First-principles data

## Y4Co4Ga (C2/m)
DFT-r2SCAN results
ρλ product along the least favorable axis: 30.1 ×10⁻¹⁶ Ω m²
spin polarization P of the electric current: 26 %

## AgIrS3Sn (Cmcm, #63)
DFT-r2SCAN results
mean atoms-in-molecules (AIM) basin volume for Ag: 24.9 Å³
mean atoms-in-molecules (AIM) basin volume for Sn: 21.4 Å³
mean atoms-in-molecules (AIM) basin volume for Ir: 16.0 Å³
mean atoms-in-molecules (AIM) basin volume for S: 21.4 Å³

## Rb3Al2(PO4)3 (Cmc21)
DFT-r2SCAN results
bandgap pressure coefficient α_P: 106 meV/GPa
calculated dE_g/d ln V: -3.30 eV
calculated change in the smallest direct energy gap per unit volumetric strain: -3.31 eV
B: 31.0 GPa

## Au2Pd5Sn (I4/mmm, #139)
DFT-r2SCAN results
average volume per atom: 16 Å3/atom

## Mn2Co21B6 (Fm-3m)
DFT-r2SCAN results
volume dependence of the magnetic moment, ∂ln m/∂ln V: 1.41
B: 203 GPa

## Ba3CrN3 (Cmcm, #63)
DFT-r2SCAN results
formation energy from the elements: -0.8 eV/atom

## O15Rh5Sr6 (R32, #155)
DFT-r2SCAN results
electron band mass: 26.00 m_e

## CrO10TiV2 (P-4m2, #115)
r2SCAN+rVV10 results
in-plane (ab) hole effective mass: 2.0 m_e
hole effective mass along [001]: 3.2 m_e

## Rb2LaPuO6 (Fm-3m)
DFT-r2SCAN results
average volume per atom: 17 Å3/atom

## CsS4SrTa (P21/m, #11)
DFT-HSE06 results
calculated E_g (direct): 3.55 eV
calculated E_g (with SOC): 3.51 eV
calculated min. direct gap (incl. SOC): 3.55 eV

## Cu9Ni4Sc11 (Cmmm, #65)
DFT-r2SCAN results
electron occupation of the 3d subshell per scandium atom: 2.0
DOS-weighted average of E − E_F over occupied Sc 3d states: -1.98 eV
electron occupation of the 3d subshell per nickel atom: 8.9
DOS-weighted average of E − E_F over occupied Ni 3d states: -2.19 eV
electron occupation of the 3d subshell per copper atom: 9.7
DOS-weighted average of E − E_F over occupied Cu 3d states: -3.24 eV

## Al2Er3Ni6 (Im-3m, #229)
DFT-r2SCAN results
bulk modulus: 115 GPa

## Au2BaGe2 (I4/mmm, #139)
DFT-r2SCAN results
modulus of the germanium nuclear quadrupole coupling e²Qq/h: 42.7 MHz
highest ν_NQR(Ge): 7.11 MHz

## CaCuBi (P63/mmc)
r2SCAN+rVV10 results
interband ε_2 at 0.5 eV: 1.5
interband ε_2 at 0.75 eV: 2.4
interband ε_2 at 1 eV: 4.1
interband ε_2 at 1.25 eV: 6.2
interband ε_2 at 1.5 eV: 6.8
interband ε_2 at 2 eV: 28

## Ge4Ni15Ti (P4/mmm, #123)
DFT-r2SCAN results
principal EFG component V_zz at the Ti site: 1.05 ×10²¹ V/m²
η_Q(Ti): 0.00
modulus of the titanium nuclear quadrupole coupling e²Qq/h: 6.29 MHz
highest ν_NQR(Ti): 1.35 MHz

## Ca2F7Rb3 (I4/mmm, #139)
DFT-r2SCAN results
average volume per atom: 19 Å3/atom